| Compound | System | Theory | Remark | Result |
|---|---|---|---|---|
| clean Si(001)-(2×1) surface | gain peak (mostly the symmetric Si-H stretch of SiH2 bonded to C and Ge) in the infrared difference spectrum (after less before, reacting groups only, field normal to the surface, 20 cm-1 line width) of the step SiH3CH3(g) → SiH2CH3* + H* (at neighbouring atoms of two dimers in one row (bare Ge and bare Ge)), simulation cell of 2.4 nm² | r2SCAN+rVV10 | the product may have lower forms | harmonic normal-mode frequency 2202 cm⁻¹ |
| Si0.5Ge0.5(100)-(2×1) with its dimer atoms each bearing one H | etch step (*Ge)2(*SiH)GeH + HF(g) + HF(g) → (*Ge)2(*SiH)GeF + HF(g) + H2(g) (HF replacing H, with a second HF as the proton's relay), cell area 1.22 nm² | RPBE//r2SCAN+rVV10 | not checked against measurements; one random arrangement of the alloy | ΔE_co-ads of the two molecules prior to reaction (negative means binding) -0.05 eV; reaction energy from the separated reactants to the separated products -0.32 eV; energy of the adsorbed products relative to the separated reactants, before desorption -0.42 eV; total desorption energy of both gaseous products 0.10 eV |